{"compound": "Ir₄SiPd", "space_group": "P6̄m2, no. 187", "method": "PET-OMat-S (machine-learned potential)", "formation energy [eV per atom]": 0.1}
{"compound": "Th₂BiPTe₂", "space_group": "P4̄m2, no. 115", "method": "LAK", "remark": "doubtful: it includes the strain energy of another functional's geometry", "formation energy [eV per atom]": -1.0}
{"compound": "Pb₂SbTaO₆", "space_group": "Pmm2, no. 25", "method": "vdW-DF-cx", "formation energy [eV per atom]": -1.8}
{"compound": "TiMoCu₂", "space_group": "P4mm, no. 99", "method": "MACE-MPA-0 (machine-learned potential)", "formation energy [eV per atom]": 0.0}
{"compound": "ordered In₀.₇₅Ga₀.₂₅P", "space_group": "I4̄3m, no. 217", "method": "PBE", "formation energy [eV per atom]": 0.2}
{"compound": "GeV₂Te₄", "space_group": "I4̄m2, no. 119", "method": "PBE", "remark": "doubtful: it includes the strain energy of another functional's geometry", "formation energy [eV per atom]": -0.2}
{"compound": "ordered Ga₂S₁.₅Te₁.₅", "space_group": "C2/m, no. 12", "method": "r²SCAN", "remark": "doubtful: it includes the strain energy of another functional's geometry", "formation energy [eV per atom]": -0.4}
{"compound": "Ba₂RuMnBi₄", "space_group": "I4̄m2, no. 119", "method": "PBE", "remark": "doubtful", "formation energy [eV per atom]": -0.2}